orthorhombic Au$_{2}$PtK$_{3}$ [#63]
functional: r²SCAN+rVV10
spectral width of the hyperbolic region: 1.86 eV
CIELAB chroma: 9
CIE L*: 64
colour coordinate a*: 0.00
b* (yellowness/blueness): 9
lowest of the three principal plasma energies: 1.60 eV

TlSbSiO6 [P-31c]
functional: DFT-r2SCAN
magnetization M: 0.0 μ_B/atom